Computed values

Q: What does DFT-HSE06 give for La5RuSn2 (Pbam)?
A: The D(E) averaged from about 0.4 eV below to about 0.4 eV above E<sub>F</sub> is 0.691 states/eV per atom.

Task: estimate the DFT-r2SCAN result for neutral Ti<sub>Al</sub> (site 3 of 3) in Al<sub>2</sub>Co<sub>3</sub>Ti (Cmmm, orthorhombic) (36-atom cell).
Answer: D(E) averaged from about 0.4 eV below to about 0.4 eV above E<sub>F</sub> 0.352 states/eV per atom, spin polarisation near the Fermi level 61.53 %, total magnetic moment per cell 7.661 μB and largest atomic spin magnetic moment 0.808 μB

Q: What does DFT-r2SCAN give for Ta<sub>Ti</sub> (site 1 of 3) in Ga<sub>6</sub>Ti<sub>10</sub>C (P-31m, trigonal) (10% Ta)?
A: The D(E) averaged from about 0.4 eV below to about 0.4 eV above E<sub>F</sub> is 0.777 states/eV per atom.

Task: estimate the DFT-HSE06 result for neutral v<sub>Rh</sub> in Al<sub>6</sub>CoRh<sub>2</sub>Ru<sub>3</sub> (Immm, orthorhombic) (24-atom cell).
Answer: D(E) averaged from about 0.4 eV below to about 0.4 eV above E<sub>F</sub> 0.247 states/eV per atom

Task: estimate the r2SCAN+rVV10 result for a neutral Cr vacancy in Nb2Cr (I4/mmm) (27-atom cell).
Answer: D(E) averaged from about 0.4 eV below to about 0.4 eV above E<sub>F</sub> 0.995 states/eV per atom

Q: What does DFT-r2SCAN give for Ni3AgCu4 (Pmm2)?
A: The D(E) averaged from about 0.4 eV below to about 0.4 eV above E<sub>F</sub> is 0.793 states/eV per atom, the spin polarisation near the Fermi level is -45.20 % and the largest atomic spin magnetic moment is 0.526 μB.

Q: What does optPBE-vdW give for Au substituting for Pt (next to 2 Co and 10 Pt) in CoPt5 (P-62m) (1 in 30)?
A: The D(E) averaged from about 0.4 eV below to about 0.4 eV above E<sub>F</sub> is 1.462 states/eV per atom, the spin polarisation near the Fermi level is -35.49 % and the largest atomic spin magnetic moment is 2.084 μB.

Task: estimate the DFT-PBEsol result for a neutral Ni vacancy (site 1 of 4) in Hf2Ni9Sn (P4/mmm) (48-atom cell).
Answer: D(E) averaged from about 0.4 eV below to about 0.4 eV above E<sub>F</sub> 0.371 states/eV per atom

Q: What does DFT-HSE06 give for AlFe<sub>3</sub>Y<sub>2</sub> (P6<sub>3</sub>/mmc, hexagonal) (remark: doubtful: the cells may be in different spin or electronic states, so their differences needn't come from the stated change)?
A: The D(E) averaged from about 0.4 eV below to about 0.4 eV above E<sub>F</sub> is 0.569 states/eV per atom, the spin polarisation near the Fermi level is -28.10 % and the largest atomic spin magnetic moment is 2.810 μB.

Q: What does DFT-PBEsol give for MgZn2-type Re<sub>2</sub>Tm?
A: The D(E) averaged from about 0.4 eV below to about 0.4 eV above E<sub>F</sub> is 2.637 states/eV per atom, the spin polarisation near the Fermi level is -73.93 % and the largest atomic spin magnetic moment is 1.480 μB.

Task: estimate the r2SCAN+SOC result for Sn<sub>Te</sub> (site 1 of 3) in monoclinic tantalum ditelluride (C2/m, monoclinic) (5.56% Sn).
Answer: D(E) averaged from about 0.4 eV below to about 0.4 eV above E<sub>F</sub> 0.444 states/eV per atom

Q: What does DFT-r2SCAN give for Ce<sub>La</sub> in IrLaSr (P3m1, trigonal) (1 in 9)?
A: The D(E) averaged from about 0.4 eV below to about 0.4 eV above E<sub>F</sub> is 0.874 states/eV per atom.

Q: What does vdW-DF-cx give for neutral v<sub>Mg</sub> (site 5 of 5) in Mg<sub>15</sub>Sb (P-6m2, hexagonal) (48-atom cell)?
A: The D(E) averaged from about 0.4 eV below to about 0.4 eV above E<sub>F</sub> is 0.409 states/eV per atom.

Q: What does DFT-HSE06 give for a neutral O interstitial in WMo8 (I4/mmm) (27-atom cell)?
A: The D(E) averaged from about 0.4 eV below to about 0.4 eV above E<sub>F</sub> is 0.483 states/eV per atom.

Q: What does DFT-r2SCAN give for a neutral Ti vacancy in Ti4MoAl3 (P4/mmm) (32-atom cell)?
A: The D(E) averaged from about 0.4 eV below to about 0.4 eV above E<sub>F</sub> is 0.620 states/eV per atom.

Q: What does r2SCAN+D3(BJ) give for Pt<sub>3</sub>TeS<sub>5</sub> (Cm, monoclinic)?
A: The D(E) averaged from about 0.4 eV below to about 0.4 eV above E<sub>F</sub> is 0.150 states/eV per atom.